{"compound": "indium phosphide (InP)", "space_group": "P6₃mc, hexagonal", "system": "I1 stacking fault on (0001)", "method": "DFT-r2SCAN", "expansion normal to the fault plane [Å]": -0.009, "electron potential energy discontinuity at the fault, positive if higher on the cation-face side [eV]": -0.016}
{"compound": "H loss from CH₃N* to give CH₂N* and H* on the N-terminated (101̄1) facet of epsilon-TaN", "method": "RPBE//rev-vdW-DF2", "remark": "not checked against measurements", "ΔE_rxn (species adsorbed separately) [eV]": -0.15}